Task: estimate the HSE06 result for the (100) surface of KLiCrO4 (space group I-4) (11.0 Å film).
Answer: ionisation energy 6.66 eV

Q: What does HSE06 give for a neutral Te monovacancy in a sheet of InSiTe3 (30 atoms/cell) (remark: doubtful)?
A: The ionisation energy is 5.58 eV.

Q: What does HSE06 give for the (001) surface of Tl2ReCl2Br4 (space group C2/m) (5.9 Å film) (remark: not the ground state)?
A: The ionisation energy is 6.76 eV.

As measured, MoTe2 (P63/mmc) has an ionisation energy of 4.9 eV ((0001) face, photoemission).
Q: What does HSE12 give for a 2D sheet of MoTe2 (space group P-6m2) (4-layer stack)?
A: The ionisation energy is 5.25 eV.

Task: estimate the SG4 result for the (11-20) surface of BeZn3S2Se2 (space group R3m) (thickness t = 9.5 Å).
Answer: ionisation energy 5.75 eV

Task: estimate the PBEsol result for the (010) surface of FeSbSe (space group P2_1/c) (thickness t = 6.0 Å).
Answer: ionisation energy 4.78 eV

Q: What does r²SCAN give for the (11-20) surface of Ti2Fe3Sb2 (space group R3m) (thickness t = 8.3 Å)?
A: The ionisation energy is 4.10 eV.

Task: estimate the HSE06 result for a slab cut parallel to the (100) plane of ordered Hg0.5Zn0.5S (thickness ≈ 10 Å, indices referred to the ordered cell, Se substituted for the outermost S).
Answer: ionisation energy 6.27 eV